First-principles data

α-quartz silicon(IV) oxide (P3_221), (0001) surface plane, film thickness 9.1 Å
functional: GGA-PBE
calculated bandgap energy: 3.74 eV
experiment: bulk SiO2 (quartz, P3121): band gap = 9.0 eV (approximate)

Ga2PAs (P3m1)
functional: HSE06@PBE
calculated bandgap energy: 1.53 eV
experiment: GaP0.5As0.5 (alloy, F-43m): band gap = 2.05 eV